Calculated properties

## AuAgF6 in R-3, Hg substituting for Au, 1 in 4
r²SCANh results
remark: doubtful: the moment doesn't fit the electron count, so bands are partly filled on this k-mesh
calculated ε(lowest unoccupied) − ε(highest occupied): 0.000 eV
total magnetic moment per cell: 1.5 μ_B
maximum spin magnetic moment on a single atom: 0.429 μ_B